DFT results

Formula, Space group, System, Functional, Remark, Result
CoGaGe, "P4/nmm, #129", "(100) surface plane, 11.8 Å film", DFT-PBEsol, -, DOS near E_F (about ±0.2 eV) 0.488 states/eV per atom; spin polarization around the Fermi energy 3.89 %; maximum atom-resolved spin moment 0.102 μ_B
Rh2In3, -, "(0001) film, about 11 Å thick, with Cd for the outermost In", DFT-r2SCAN, -, DOS near E_F (about ±0.2 eV) 0.574 states/eV per atom
Ag3Cu, "P-6m2, #187", -, DFT-HSE06, -, DOS near E_F (about ±0.2 eV) 0.244 states/eV per atom; ⟨v_F⟩ 14.65 10⁵ m/s
Y5TiN6, "C2/m, #12", "(010) surface plane, 15.1 Å film", DFT-HSE06, -, DOS near E_F (about ±0.2 eV) 0.199 states/eV per atom
CrNi5, "P4/mmm, #123", "(110) surface plane, 3.5 Å film", DFT-PBEsol, -, DOS near E_F (about ±0.2 eV) 1.672 states/eV per atom; spin polarization around the Fermi energy -55.87 %; maximum atom-resolved spin moment 0.719 μ_B
LaIrAl2, "R3m, #160", -, DFT-PBEsol, -, DOS near E_F (about ±0.2 eV) 0.707 states/eV per atom; ⟨v_F⟩ 3.646 10⁵ m/s; Hill shear modulus 38.02 GPa; aggregate Young's modulus Y (VRH) 100.2 GPa; elastic constant C11 183.4 GPa; elastic constant C12 86.99 GPa
Ru4Ni, "Immm, #71", -, v2-sregTM, -, DOS near E_F (about ±0.2 eV) 0.954 states/eV per atom
PtCuZn3, "C2/c, #15", "(001) surface plane, 8.7 Å film", HISS, doubtful, DOS near E_F (about ±0.2 eV) 0.284 states/eV per atom
Ta4Mo, I4/mmm, -, DFT-r2SCAN, -, DOS near E_F (about ±0.2 eV) 1.105 states/eV per atom
FePt4, "I4/m, #87", -, HSE12s, -, DOS near E_F (about ±0.2 eV) 0.539 states/eV per atom; spin polarization around the Fermi energy -46.98 %; maximum atom-resolved spin moment 3.934 μ_B
PdNi2Sn4, "C2/m, #12", -, r2SCAN+SOC, -, DOS near E_F (about ±0.2 eV) 0.363 states/eV per atom
MoAl, "P4/nmm, #129", "(100) surface plane, 6.4 Å film", r2SCAN+SOC, -, DOS near E_F (about ±0.2 eV) 0.831 states/eV per atom
Au2AgZn4, R-3m, "(0001) surface, 13.8 Å film", DFT-HSE06, -, DOS near E_F (about ±0.2 eV) 0.254 states/eV per atom
InSn, P-6m2, -, HSE12, -, DOS near E_F (about ±0.2 eV) 0.455 states/eV per atom; ⟨v_F⟩ 12.89 10⁵ m/s
TiVO4, "Pmma, #51", "(001) surface plane, 9.4 Å film", BEEF-vdW, -, DOS near E_F (about ±0.2 eV) 0.402 states/eV per atom; spin polarization around the Fermi energy 98.70 %; maximum atom-resolved spin moment 1.043 μ_B
TiNbMo4Ru2, "R-3m, #166", "(10-10) surface plane, 6.4 Å film", DFT-r2SCAN, -, DOS near E_F (about ±0.2 eV) 0.917 states/eV per atom
TiAl6, "C2/m, #12", "(100) surface plane, 4.7 Å film", HSEsol, doubtful, DOS near E_F (about ±0.2 eV) 0.391 states/eV per atom
Cr3N2, "R-3c, #167", "(0001) surface plane, 7.1 Å film", vdW-DF-C09, -, DOS near E_F (about ±0.2 eV) 0.939 states/eV per atom
Ta2NiS4, "P-3m1, #164", "2D sheet, 2 layers", HSE06+D3(BJ), -, DOS near E_F (about ±0.2 eV) 0.184 states/eV per atom; spin polarization around the Fermi energy -28.60 %; maximum atom-resolved spin moment 1.257 μ_B
V5Pt4Ni, "P4/mmm, #123", "(101) surface plane, 7.9 Å film", DFT-PBEsol, -, DOS near E_F (about ±0.2 eV) 1.153 states/eV per atom
Nb2Ti3C5, C2/m, -, DFT-HSE06, -, DOS near E_F (about ±0.2 eV) 0.219 states/eV per atom
Nb3Au2, "I4/mmm, #139", "(110) surface plane, 9.5 Å film", r2SCAN+SOC, -, DOS near E_F (about ±0.2 eV) 0.703 states/eV per atom
YCuP, "I4_1md, #109", -, WC, -, DOS near E_F (about ±0.2 eV) 0.444 states/eV per atom
CaPdBi, "Pnma, #62", "(100) surface plane, 14.8 Å film", BEEF-vdW, -, DOS near E_F (about ±0.2 eV) 0.473 states/eV per atom